Simulation summary

Formula & Space group & Case & Theory & Remark & Common logarithm of the vacancy content per matrix atom that puts half of the B in B–vacancy complexes at 100 °C & Common logarithm of the vacancy content per matrix atom that puts half of the B in B–vacancy complexes at 400 °C & Common logarithm of the vacancy content per matrix atom that puts half of the B in B–vacancy complexes at 800 °C \\
\hline
Nb & Im-3m & B trapped at a vacancy & r²SCAN & not checked against measurements & -20.8 & -12.4 & -8.5 \\
tungsten carbide & P$\bar{6}$m2 & V_C–B complex & RPBE on rescaled r2SCAN geometries & not checked against measurements & -34.8 & -19.5 & -12.3 \\